{"compound": "cubic TiVCo4", "space_group": "F-43m", "method": "PBEsol+DMFT", "largest lasting magnetic moment of any d shell in the paramagnetic regime [Bohr magnetons]": 0.852, "largest instantaneous d-electron local moment [Bohr magnetons]": 2.144, "quasiparticle mass renormalization": 1.592}